Computed values

r²SCAN predicts that the neutral nitrogen vacancy in magnesium zinc nitride (MgZn₂N₂) [P3̄m1, no. 164] (N-rich) has a defect formation enthalpy ΔH_f of 1.23 eV.